Calculated properties

Task: estimate the r2SCAN+rVV10//rev-vdW-DF2 result for the reaction RhCp(CO)2* → Rh(CO)2* + (Cp)* on Rh(111) precovered with 12.7 H per nm² (1.57 nm² cell) (remark: the same calculation in rev-vdW-DF2 missed its lab check on clean surfaces' barriers; DFT didn't follow the whole path; the slab's lower magnetic state isn't used; the clean surface's value is doubtful; it binds differently on the clean surface).
Answer: transition-state energy relative to that on the clean surface, both referenced to the gas phase 0.85 eV

Q: What does RPBE//rev-vdW-DF2 give for the reaction C2H5* → C2H4* + H* on Al-terminated θ-CuAl2(001) precovered with 10.9 O per nm² (1.46 nm² cell) (remark: the layer has a lower arrangement that the search missed; the surface itself rearranges; may include a further rebuilding of the surface)?
A: The transition-state energy relative to that on the clean surface, both referenced to the gas phase is 0.04 eV.